Simulation summary

- YbNiIn₂ (Cmcm): r2SCAN avg. Bader charge (Yb) 1.34 e, avg. Bader charge (Ni) -0.82 e, avg. Bader charge (In) -0.26 e
- InHf₃F₁₅ (R3̄c): r2SCAN avg. Bader charge (In) 2.26 e, avg. Bader charge (Hf) 2.98 e, avg. Bader charge (F) -0.75 e